| crystal | theory | remark | thermochemical reaction threshold ΔE(0 K) [eV] |
|---|---|---|---|
| electron-impact ion-pair formation of Be⁺ and S⁻ from gas-phase BeS | CCSD(T)//ωB97X-D3(BJ) | not checked against measurements | 10.44 |